DFT results

orthorhombic BaPr4Pt5 in Cmcm, No. 63 / r²SCAN+rVV10 / formation enthalpy -1.1 eV per atom